GGA-PBEsol predicts that Al<sub>3</sub>NPSb [P3m1] (-1.5% axial strain in the [11-20] direction) has a DOS within ~0.2 eV of E<sub>F</sub> of 0.282 states/eV per atom, an energy relative to the unstrained structure of 0.975 meV atom⁻¹ and a σ (uniaxial, tension positive) of -0.998 GPa.
GGA-PBEsol predicts that TaScSbP [P-6m2] has a DOS within ~0.2 eV of E<sub>F</sub> of 0.392 states/eV per atom.
GGA-PBE predicts that Au<sub>7</sub>GeSi [P3m1] has a DOS within ~0.2 eV of E<sub>F</sub> of 0.324 states/eV per atom.
WC gives PtIr<sub>2</sub>TiSi<sub>4</sub> [Pm] a DOS within ~0.2 eV of E<sub>F</sub> of 0.480 states/eV per atom.
DFT-LDA predicts that Re2S3Se [P3m1, No. 156] has a DOS within ~0.2 eV of E<sub>F</sub> of 0.752 states/eV per atom.
rSCAN predicts that NiSi<sub>2</sub> [Fm-3m] (+3% [001] uniaxial strain, lateral dimensions fixed) has a DOS within ~0.2 eV of E<sub>F</sub> of 0.277 states/eV per atom and an average Fermi velocity of 7.339 10⁵ m/s.
DFT-LDA gives Ru<sub>9</sub>Re [P-6m2] (under biaxial strain of +1% in the (0001) plane, other dimensions fixed) a DOS within ~0.2 eV of E<sub>F</sub> of 0.797 states/eV per atom, an energy relative to the unstrained structure of 6.043 meV atom⁻¹ and an avg. in-plane stress (+ = tension) of 8.332 GPa.
GGA-PBE predicts that Al3B5C [Amm2] (-1.5% biaxial strain in the (001) plane) has a DOS within ~0.2 eV of E<sub>F</sub> of 0.168 states/eV per atom, an energy relative to the unstrained structure of 5.607 meV atom⁻¹ and an avg. in-plane stress (+ = tension) of -6.420 GPa.